Zn4(P2S6)3 (C2/m), holes
functional: r²SCAN + SOC
Seebeck coefficient at 300 K (doping 1e+18 per cm³): 603 μV/K
Seebeck coefficient at 300 K (doping 1e+19 per cm³): 405 μV/K
Seebeck coefficient at 300 K (doping 1e+20 per cm³): 211 μV/K
Seebeck coefficient at 300 K (doping 1e+21 per cm³): 49 μV/K

AlF3 (#129), 600 K
functional: r2SCAN meta-GGA
median free path (heat carriers): 3.3 nm
median speed (heat carriers): 3.3 km/s
median lifetime (heat carriers): 0.92 ps

Na5ErMo4O16 (#88)
functional: r2SCAN meta-GGA
remark: without LO-TO splitting
highest zone-center phonon: 936 cm-1

β-tridymite SiO2 (#194), electrons
functional: HSE06 + SOC
Seebeck coefficient at 300 K (doping 1e+18 per cm³): -430 μV/K
Seebeck coefficient at 300 K (doping 1e+19 per cm³): -239 μV/K
Seebeck coefficient at 300 K (doping 1e+20 per cm³): -84 μV/K